Calculated properties

Compound  Space group  Method  Result
C9H10N4O2S  P-1  r2SCAN+rVV10  N 2p orbital occupancy per atom 3.6; occupied N 2p band centre relative to the VBM -4.32 eV; S 3p orbital occupancy per atom 3.8; occupied S 3p band centre relative to the VBM -2.74 eV
tetragonal BaAg2InTe4  I-42m  r2SCAN+rVV10  In 5p orbital occupancy per atom 1.8; Te 5s orbital occupancy per atom 1.8; occupied Te 5s band center relative to the Fermi level -10.85 eV; Te 5p orbital occupancy per atom 4.7; occupied Te 5p band center relative to the Fermi level -2.26 eV
tetragonal Pd2CuIn3  P4/mmm  r2SCAN meta-GGA  In 5p orbital occupancy per atom 2.2; occupied In 5p band center relative to the Fermi level -4.00 eV
monoclinic CsKMnI4  P2_1/m  r2SCAN+U+rVV10  Cs 5p orbital occupancy per atom 6.0; occupied Cs 5p band centre relative to the VBM -7.48 eV; K 3p orbital occupancy per atom 6.0; occupied K 3p band centre relative to the VBM -12.90 eV; Mn 3d orbital occupancy per atom 5.3; occupied Mn 3d band centre relative to the VBM -3.46 eV